Simulation summary

rev-vdW-DF2 predicts that the band of the torsion of OH bonded to Hf (one mode per cell) at the reacting site before the step Hf-O-H* + Hf(NMe2)4 → Hf-O-Hf(NMe2)3* + HNMe2 (earlier: HfCl4 binds at O-H and loses Cl as HCl, then H2O replaces the grafted group's Cl with OH, releasing HCl (three times)) on (101)-oriented alpha-cristobalite SiO₂ with 4.9 Q3 Si-OH surface sites per nm² (cell area 1.6 nm²) (remark: not checked against measurements; less sure, as it couples to atoms that were held) has an IIR per cell (E ⊥ surface) of 18 km/mol.